Simulation summary

ionizing electron–ZrCl(NH2) collision producing ZrCl + NH2⁺ + 2e in the gas phase by r²SCAN-D4//ωB97X-D3(BJ) (remark: not checked against measurements; a ground state's spin is unsure) → thermodynamic energy threshold E_thr at 0 K 15.35 eV